Crystal  System  Functional  Remark  Result
the reaction ZnBr2* → ZnBr* + Br* on Mo(110)  -  harmonic transition-state theory on rev-vdW-DF2  this method missed its lab check on barriers; no saddle, as the path falls straight to the products; a reactant or product has no intact minimum  log10(k$_{rev}$/s⁻¹) at 300 °C, per site at unit coverages 6.8
reaction Mo((CH3)3CNH2)((CH3)3CN)N* → Mo((CH3)3CN)N* + (CH3)3CNH2* on Mo/N-terminated β-Mo2N(001)  -  harmonic transition-state theory on RPBE//rev-vdW-DF2  the program warned about an electronic state  log10(k$_{rev}$/s⁻¹) at 300 °C, per site at unit coverages 6.7
SiHOC(CH$_3$)(CHC(CH$_3$)(O))* → SiH* + acac* on Ru(10-15)  acac: acetylacetonate  harmonic transition-state theory on RPBE//rev-vdW-DF2  the saddle has no imaginary mode on a rigid slab; a lower path, on which other bonds change too, may exist; the barrier may be far too high, as the path may not begin at the reactant's lowest pose; the saddle is mainly another motion than the bond's breaking  log10(k$_{rev}$/s⁻¹) at 300 °C, per site at unit coverages -3.4
bond-breaking step that turns adsorbed AlFI into adsorbed AlI plus fluorine adatom on Al/Co-terminated CoAl(110)  -  harmonic transition-state theory on optB88-vdW//rev-vdW-DF2  the same calculation in rev-vdW-DF2 missed its lab check on barriers  log10(k$_{rev}$/s⁻¹) at 300 °C, per site at unit coverages 11.7
the reaction TiCl4* + Si* → TiCl3* + SiCl* on Si-terminated C49-TiSi2(021) (axes a < c < b)  -  harmonic transition-state theory on RPBE//rev-vdW-DF2  the surface itself rearranges; the barrier may be too low, as DFT didn't follow the whole path; DFT didn't follow the whole path  log10(k$_{rev}$/s⁻¹) at 300 °C, per site at unit coverages 3.5
the reaction Al(C2H5)* + H* → Al* + C2H6* on Al-terminated RuAl(100)  -  harmonic transition-state theory on r2SCAN+rVV10//rev-vdW-DF2  the same calculation in rev-vdW-DF2 missed its lab check on barriers  log10(k$_{rev}$/s⁻¹) at 300 °C, per site at unit coverages -1.8
the reaction CO2* → CO* + O* on Si-terminated tetragonal WSi2(112)  -  harmonic transition-state theory on rev-vdW-DF2  this method missed its lab check on barriers; the surface itself rearranges  log10(k$_{rev}$/s⁻¹) at 300 °C, per site at unit coverages 6.5
reaction of adsorbed SiCH3 with adsorbed H to form adsorbed CH4 and adsorbed Si on Ni-terminated δ-Ni2Si(100) (unit cell with b < a < c)  -  harmonic transition-state theory on rev-vdW-DF2  this method missed its lab check on barriers; the surface itself rearranges  log10(k$_{rev}$/s⁻¹) at 300 °C, per site at unit coverages -4.2
reaction TiI4* + Al* → TiI3* + AlI* on Al-terminated γ-TiAl(110)  -  harmonic transition-state theory on optB88-vdW//rev-vdW-DF2  the same calculation in rev-vdW-DF2 missed its lab check on barriers; DFT didn't follow the whole path  log10(k$_{rev}$/s⁻¹) at 300 °C, per site at unit coverages -6.6
the reaction Ni(tmeda)(C2H4)Cl* → Ni(tmeda)Cl* + C2H4* on Al/Ni-terminated NiAl(110)  tmeda: tetramethylethylenediamine  harmonic transition-state theory on rev-vdW-DF2  this method missed its lab check on barriers; only an estimate, as no saddle converged  log10(k$_{rev}$/s⁻¹) at 300 °C, per site at unit coverages 9.6
reaction hfac* + HI* → Hhfac* + I* on Rh(111)  Hhfac: hexafluoroacetylacetone (enol), hfac: hexafluoroacetylacetonate  harmonic transition-state theory on r2SCAN+rVV10//rev-vdW-DF2  the same calculation in rev-vdW-DF2 missed its lab check on barriers; the slab's lower magnetic state isn't used  log10(k$_{rev}$/s⁻¹) at 300 °C, per site at unit coverages -3.0
bond-breaking step that turns adsorbed SiCl$_2$F$_2$ into adsorbed SiClF$_2$ plus chlorine adatom on Ni/Si-terminated NiSi(111)  -  harmonic transition-state theory on RPBE//rev-vdW-DF2  -  log10(k$_{rev}$/s⁻¹) at 300 °C, per site at unit coverages -4.3; log10 of the reactive sticking probability at 300 °C -12.2
bond-breaking step that turns adsorbed SiHI$_2$ into adsorbed SiI$_2$ plus hydrogen adatom on Co/Si-terminated CoSi$_2$(110)  -  harmonic transition-state theory on optB88-vdW//rev-vdW-DF2  the same calculation in rev-vdW-DF2 missed its lab check on barriers; an adsorbate has partly split  log10(k$_{rev}$/s⁻¹) at 300 °C, per site at unit coverages 10.9
reaction of adsorbed hfac with adsorbed H$_2$O$_2$ to give adsorbed Hhfac and adsorbed OOH on Ir(111)  Hhfac: hexafluoroacetylacetone (enol), hfac: hexafluoroacetylacetonate  harmonic transition-state theory on RPBE//rev-vdW-DF2  -  log10(k$_{rev}$/s⁻¹) at 300 °C, per site at unit coverages 12.8
elementary step MoBr$_4$(ads) + Si(ads) → MoBr$_3$(ads) + SiBr(ads) on tetragonal MoSi$_2$(112) with Si termination  -  harmonic transition-state theory on r2SCAN+rVV10//rev-vdW-DF2  the same calculation in rev-vdW-DF2 missed its lab check on barriers; the surface itself rearranges; a lower path, on which other bonds change too, may exist  log10(k$_{rev}$/s⁻¹) at 300 °C, per site at unit coverages -11.8
surface reaction MoOCl$_4$* + SiH$_3$* ⟶ MoOCl$_3$* + SiH$_3$Cl* on the Si-terminated Mo$_5$Si$_3$(110) slab  -  harmonic transition-state theory on rev-vdW-DF2  this method missed its lab check on barriers; a bond is so stretched that an adsorbate may be little more than its pieces; further bonds break past the saddle  log10(k$_{rev}$/s⁻¹) at 300 °C, per site at unit coverages -4.9
the reaction I2* → 2 I* on Al/Rh-terminated RhAl(110)  -  harmonic transition-state theory on rev-vdW-DF2  this method missed its lab check on barriers; no saddle, as the path falls straight to the products; a reactant or product has no intact minimum  log10(k$_{rev}$/s⁻¹) at 300 °C, per site at unit coverages 3.5
bond scission of adsorbed SiH$_3$SiH$_2$SiH$_2$ that gives SiH$_2$SiH$_2$* and SiH$_3$* on the Si-terminated (10-12) surface of TaSi$_2$  -  harmonic transition-state theory on rev-vdW-DF2  this method missed its lab check on barriers; an adsorbate has partly split  log10(k$_{rev}$/s⁻¹) at 300 °C, per site at unit coverages 3.6
reaction NbF$_2$* + H* → NbF* + HF* on Si-terminated NbSi$_2$(10-12)  -  harmonic transition-state theory on rev-vdW-DF2  this method missed its lab check on barriers; the saddle is only one stage's, and another may be higher; DFT didn't follow the whole path; the saddle is mainly another motion than the bond's breaking  log10(k$_{rev}$/s⁻¹) at 300 °C, per site at unit coverages 9.5
reaction NH$_3$* + Cl* → NH$_2$* + HCl* on Si-terminated NiSi$_2$(111)  -  harmonic transition-state theory on optB88-vdW//rev-vdW-DF2  the same calculation in rev-vdW-DF2 missed its lab check on barriers  log10(k$_{rev}$/s⁻¹) at 300 °C, per site at unit coverages 13.1
Ti(N(CH$_3$)$_2$)2Cl$_2$* + Al(CH$_3$)$_2$* → Ti(N(CH$_3$)$_2$)2Cl* + Al(CH$_3$)$_2$Cl* on the Al-terminated Al$_3$Ti(110) surface  -  harmonic transition-state theory on RPBE//rev-vdW-DF2  an adsorbate has partly split; further bonds break past the saddle  log10(k$_{rev}$/s⁻¹) at 300 °C, per site at unit coverages 4.4
splitting of SiH$_3$SiH$_2$SiH$_2$* into SiH$_3$SiH$_2$* + SiH$_2$* on the mixed cobalt/silicon-terminated CoSi(100) surface  -  harmonic transition-state theory on RPBE//rev-vdW-DF2  only an estimate, as no saddle converged  log10(k$_{rev}$/s⁻¹) at 300 °C, per site at unit coverages 8.4
reaction Al(CH3CH(CH2)CH3)(acac)* → Al(acac)* + CH3CH(CH2)CH3* on Al-terminated θ-CuAl2(001)  acac: acetylacetonate  harmonic transition-state theory on rev-vdW-DF2  this method missed its lab check on barriers; the surface itself rearranges  log10(k$_{rev}$/s⁻¹) at 300 °C, per site at unit coverages 8.2
splitting of the OH adsorbate into hydrogen and oxygen adatoms on the silicon-terminated (011) face of PtSi (unit-cell edges b < a < c)  -  harmonic transition-state theory on RPBE//rev-vdW-DF2  the surface itself rearranges  log10(k$_{rev}$/s⁻¹) at 300 °C, per site at unit coverages 3.7